Calculated properties

Crystal	Case	Functional	Remark	Result
perovskite SrTiO3 with 1 Ge for Ti in 8 formula units	stress-free, space group R-3	r2SCAN+rVV10	not checked against measurements; its symmetry isn't settled	effective coordination number of Ti 6; largest displacement of Ti from its ideal site 0.00 Å; mean bond length of Ge 1.909 Å; shortest bond of Ge 1.909 Å; effective coordination number of Ge 6; largest displacement of Ge from its ideal site 0.00 Å
polar orthorhombic (Pca21) Hf0.5Zr0.5O2 with Ti on 6.25% of the cation sites	(111) film at -3% biaxial strain, one quasi-random Hf15Zr15Ti2O64 cell	r2SCAN+rVV10	-	effective coordination number of Ti 6.3; mean bond length of Ti 2.010 Å; effective coordination number of Hf 6.8; mean bond length of Hf 2.108 Å; effective coordination number of Zr 6.7; mean bond length of Zr 2.120 Å
SrTiO3 perovskite (2 Nb_Ti + 1 Sr vacancy per 4 f.u.)	lowest-energy configuration found, zero stress, space group C2	r2SCAN+rVV10	not checked against measurements	effective coordination number of Ti 5.8; largest displacement of Ti from its ideal site 0.11 Å; mean bond length of Nb 1.969 Å; shortest bond of Nb 1.892 Å; effective coordination number of Nb 5.7; largest displacement of Nb from its ideal site 0.13 Å
TiO2 in the rutile structure with Al on 2 of the Ti sites and 1 O site left vacant in 16 formula units	lowest arrangement found, (101) film at 0% biaxial strain, space group Fmm2	r2SCAN+rVV10	not checked against measurements; functionals give different space groups; for one orientation of the dopants	effective coordination number of Ti 5.6; largest displacement of Ti from its ideal site 0.39 Å; largest displacement of O from its ideal site 0.18 Å
rutile TiO2 codoped with 3 Ga_Ti and 3 Ta_Ti per 8 f.u.	one quasi-random cell, stress-free, space group Imm2	r2SCAN+rVV10	not checked against measurements	effective coordination number of Ti 5.6; largest displacement of Ti from its ideal site 0.19 Å; mean bond length of Ta 1.976 Å; shortest bond of Ta 1.904 Å; effective coordination number of Ta 5.8; largest displacement of Ta from its ideal site 0.13 Å
antipolar orthorhombic (Pbca) Hf0.5Zr0.5O2 with Y on 12.5% of the cation sites, Ti on 6.25% of the cation sites and compensating vacancies on 3.12% of the O sites	stress-free, one quasi-random Hf13Zr13Y4Ti2O62 cell	r2SCAN+rVV10	-	effective coordination number of Ti 5.2; mean bond length of Ti 1.939 Å; effective coordination number of O 3.3; mean bond length of O 2.125 Å
rutile-structured TiO2 with 1 gallium substituted for titanium and 1 interstitially incorporated hydrogen per 8 formula units	lowest-energy configuration found, zero stress, space group P1	r2SCAN+rVV10	not checked against measurements	effective coordination number of Ti 5.7; largest displacement of Ti from its ideal site 0.22 Å; largest displacement of O from its ideal site 0.23 Å; mean bond length of H 0.980 Å; shortest bond of H 0.980 Å; effective coordination number of H 1
8-formula-unit perovskite CaTiO3 cell containing 1 Al and 1 Nb in place of Ti atoms	most stable configuration found, cell and ions fully relaxed, P-1 symmetry	r2SCAN+rVV10	not checked against measurements	effective coordination number of Ti 6; largest displacement of Ti from its ideal site 0.00 Å; mean bond length of Al 1.916 Å; shortest bond of Al 1.908 Å; effective coordination number of Al 6; largest displacement of Al from its ideal site 0.00 Å
perovskite SrTiO3	(110) film at -2% biaxial strain, space group Imm2	r2SCAN+rVV10	not checked against measurements	effective coordination number of Ti 6; largest displacement of Ti from its ideal site 0.02 Å; largest displacement of O from its ideal site 0.21 Å
monoclinic ZrO2, space group P21/c, with Ti substituted on 6.25% of the cation sublattice	lattice-matched to the polar phase's (111) plane under -2% biaxial strain, own minimum-energy orientation, cation disorder from a single Zr30Ti2O64 SQS	r2SCAN+rVV10	the monoclinic phase is strongly distorted	effective coordination number of Ti 5.2; mean bond length of Ti 1.950 Å; effective coordination number of Zr 6.3; mean bond length of Zr 2.121 Å; effective coordination number of O 3.2; mean bond length of O 2.111 Å
non-polar Pbcn phase of HfO2 with 6.25% of the cations replaced by Ti	lattice-matched to the polar phase's (001) plane under -1% biaxial strain, own minimum-energy orientation, cation disorder from a single Hf30Ti2O64 SQS	r2SCAN+rVV10	-	effective coordination number of Ti 5.6; mean bond length of Ti 1.972 Å; effective coordination number of Hf 5.8; mean bond length of Hf 2.083 Å; effective coordination number of O 2.9; mean bond length of O 2.074 Å
Al-doped, O-deficient anatase TiO2 (2 Al_Ti + 1 V_O in 8 f.u.)	lowest arrangement found, (001) film at 0% biaxial strain, space group P-1	r2SCAN+rVV10	not checked against measurements; the anatase cell is partly reconstructed	effective coordination number of Ti 5.4; largest displacement of Ti from its ideal site 0.50 Å; largest displacement of O from its ideal site 1.28 Å
Ruddlesden-Popper Sr5Ti4O13	(001) film clamped to the lattice of SrVO3, space group Ccce	r2SCAN+rVV10	not checked against measurements	effective coordination number of Ti 5.9; largest displacement of Ti from its ideal site 0.05 Å; largest displacement of O from its ideal site 0.24 Å
non-polar Pbcn phase of Hf0.5Zr0.5O2 with 18.8% of the cations replaced by Ti	zero pressure, one Hf13Zr13Ti6O64 SQS	r2SCAN+rVV10	-	effective coordination number of Ti 5.5; mean bond length of Ti 1.962 Å; effective coordination number of Hf 5.8; mean bond length of Hf 2.074 Å; effective coordination number of Zr 5.8; mean bond length of Zr 2.091 Å
Ti-doped tetragonal HfO2 (P42/nmc) with 6.25% of the cation sites substituted	zero pressure, one Hf30Ti2O64 SQS	r2SCAN+rVV10	-	effective coordination number of Ti 4.3; mean bond length of Ti 1.883 Å; effective coordination number of Hf 6.5; mean bond length of Hf 2.128 Å; effective coordination number of O 3.1; mean bond length of O 2.110 Å
perovskite-phase CaTiO3	P21/m film, (001) orientation, epitaxially clamped to LaNiO3	r2SCAN+rVV10	not checked against measurements	effective coordination number of Ti 6; largest displacement of Ti from its ideal site 0.00 Å; largest displacement of O from its ideal site 0.44 Å
Sc-doped, O-deficient anatase TiO2 (2 Sc_Ti + 1 V_O in 16 f.u.)	most stable of the arrangements considered, mechanically free, symmetry Pm	r2SCAN+rVV10	not checked against measurements	effective coordination number of Ti 5.7; largest displacement of Ti from its ideal site 0.25 Å; largest displacement of O from its ideal site 0.44 Å